Ca$_{3}$ScAu$_{4}$ intermetallic (space group No. 123), (001)-plane biaxial strain: -4.5%, cell clamped out of plane by DFT (PBEsol) -> density of states within about 0.2 eV of the Fermi energy 0.629 states/eV per atom, average in-plane stress (tensile positive) -8.340 GPa
Co$_{3}$NiGe$_{4}$ (cobalt nickel germanide) (space group No. 6) by DFT (PBEsol) -> density of states within about 0.2 eV of the Fermi energy 0.493 states/eV per atom
AsO$_{8}$Sc$_{2}$V (space group No. 38), +1.5% (001) biaxial strain by G0W0+BSE -> E$_{b}$ (lowest direct exciton) 1.237 eV, energy of the lowest optically active exciton 4.487 eV, spectral reflectance at 589 nm 11.06 %, index of refraction n for 589 nm light 1.997
Ta4Ru2NiAl9 (space group P4mm) by DFT (r2SCAN) -> volume 15.1 Å3/atom